DFT results

Crystal & Symmetry & Case & Theory & Remark & Result \\
\hline
Pt4Ni4Pd3Si5 & Pm & +0.75% shear strain between [010] and [001] & PBE & - & density of states within about 0.4 eV of the Fermi energy 0.495 states/eV per atom \\
Ca₃Cu₂O₄Cl₂ & I4/mmm, tetragonal & +0.5% (001) biaxial strain & TPSS & doubtful & density of states within about 0.4 eV of the Fermi energy 0.148 states/eV per atom \\
TiNbAl2 & P3m1 & - & SCAN & - & density of states within about 0.4 eV of the Fermi energy 0.793 states/eV per atom \\
Ta5W5N12 & P321 & +4.5% shear strain between [11-20] and [1-100] & PBE & - & density of states within about 0.4 eV of the Fermi energy 0.321 states/eV per atom \\
ordered ReW₀.₅Mo₀.₅Te₄ & Pm, monoclinic & at p = 3 GPa & PBE+D3(BJ) & - & density of states within about 0.4 eV of the Fermi energy 0.410 states/eV per atom \\
B₂NSb & Amm2, orthorhombic & - & r2SCAN & - & density of states within about 0.4 eV of the Fermi energy 0.339 states/eV per atom \\
WHf₃O₈ & C2/m, monoclinic & - & SCAN & - & density of states within about 0.4 eV of the Fermi energy 0.495 states/eV per atom \\
Ba₃TaTi₂O₉ & P4/mmm, tetragonal & -1.5% [100] uniaxial strain & revPBE & - & density of states within about 0.4 eV of the Fermi energy 0.190 states/eV per atom; maximum spin magnetic moment on a single atom 0.171 μ_B \\